DFT results

crystal  symmetry  functional  result  experiment
Cr3ReB2  Fdd2  DFT (r2SCAN)  volume 10 Å³/atom  -
AgNiF5  C2/c  r2SCAN+U  density 4.71 g/cm³; energy above competing phases 9 meV/atom  -
GdRuBe4  P-6m2  DFT (r2SCAN)  largest atomic moment 7.15 μB; magnetisation 1.17 T; size of the spin polarisation at Fermi level 25 %; lead of parallel spins over the best other order 27 meV per magnetic atom  -
ZrFeRh2  Fm-3m  DFT (r2SCAN)  net moment 1.0 μB/atom  -
rhombohedral TiF3  -  DFT (r2SCAN)  density 3.09 g/cm³; energy above competing phases -180 meV/atom; cohesive energy 5.48 eV/atom  density 2.98 g/cm³, cohesive energy 5.36 eV per atom (heats of formation)
CeCo5P3  Cmcm  DFT-PBE  net moment 0.0 μB/atom  -
CeB2  P6/mmm  DFT-PBE  density 7.26 g/cm³; energy above competing phases 31 meV/atom; cohesive energy 6.12 eV/atom; states at Fermi level 0.72 per eV per atom  -
La2CdAl3  Pmm2  DFT (r2SCAN)  density 5.24 g/cm³; energy above competing phases 31 meV/atom; cohesive energy 3.76 eV/atom; states at Fermi level 0.31 per eV per atom  -
TmAu3  Pmmn  DFT-PBE  energy of formation -0.7 eV/atom  -
AgBiI4  Imma  r2SCAN+rVV10  volume 38 Å³/atom  -
LiFeSi2O6  Cc  r2SCAN+U  net moment 0.0 μB/atom  -
Cs2Bi4S7  C2/m  r2SCAN+rVV10  energy of formation -0.8 eV/atom  -